Calculated properties

[HSE06+BSE] ordered Mg0.6Cd0.4O in #71, in the unit cell of Mg3Zn2O5: binding energy of the lowest direct exciton = 0.488 eV, refractive index at 589 nm with excitons = 1.982